Simulation summary

r²SCAN predicts that FeCoP2 (P21/m) has a bulk modulus B0 of 215 GPa.